DFT results

| formula | space group | method | electronic DOS at the Fermi energy [per eV per atom] |
|---|---|---|---|
| Ti2Nb4Mo3 | P-3m1 | r2SCAN | 1.21 |
| LuMn4Al8 | I4/mmm | r2SCAN | 0.27 |
| trigonal Cs2MnRhH6 | P-3m1 | r2SCAN | 0.22 |
| monoclinic Sc8MgZr2 | C2/m | r2SCAN | 1.10 |
| tetragonal CaIr2Al9 | I41/amd | r2SCAN | 0.40 |
| orthorhombic Y3RhPt2InSn2 | Amm2 | r2SCAN | 0.43 |
| cubic CoIrCuSi | F-43m | r2SCAN | 0.27 |
| AgCu2GeF8 | P-1 | r²SCAN+U | 0.44 |
| BiPd2F8 | C2/m | r²SCAN+rVV10 | 0.10 |
| SrPdPtGe2 | I-4m2 | r2SCAN | 0.52 |
| tetragonal VIr4Ga3 | I4/mmm | r2SCAN | 0.21 |
| orthorhombic Nb3FeRu2 | Cmmm | r2SCAN | 0.55 |
| monoclinic Ba2AuIn3 | Cm | r2SCAN | 0.64 |
| orthorhombic Ta3NbRu2 | Cmmm | r2SCAN | 0.36 |
| tetragonal Ru2GaAl | P4/mmm | r2SCAN | 0.84 |
| tetragonal BaAgIn2Sn | I4mm | r2SCAN | 0.23 |